Computed values

## C9H5N (P-1), at 1 GPa
AK13 results
remark: doubtful
electron band mass: 4.91 m0

## MnS (I-4m2)
r2SCAN+SOC results
electron band mass: 1.70 m0

## AlAsO4 (P1)
r2SCAN results
electron band mass: 0.66 m0

## CuPbF4 (#12)
LAK results
electron band mass: 1.99 m0

## Mg4HfSiO8 (P3m1)
rMS-RPBEl results
electron band mass: 0.42 m0

## α-PbO2-type SnO2 (Pbcn), -3% biaxial strain in the (100) plane
SCAN results
electron band mass: 0.21 m0
measured: unstrained SnO2 (P42/mnm): electron mass 0.3 m_e (density-of-states)

## C3H5N9 (#2), at 3 GPa
rVV10 results
electron band mass: 1.79 m0

## PtS2Cl6 (#2), at 1 GPa
TASK results
electron band mass: 0.85 m0

## CSe2 (Pbcn), at 6 GPa
HISS results
electron band mass: 0.55 m0

## SbOBr (#129)
r2SCAN+D3(BJ) results
electron band mass: 0.36 m0

## AlS (Cmcm), on the lattice of GaS
AK13 results
remark: doubtful
electron band mass: 0.65 m0

## ordered Mg0.5Zn0.5S (#156)
rMS-RPBEl results
electron band mass: 0.22 m0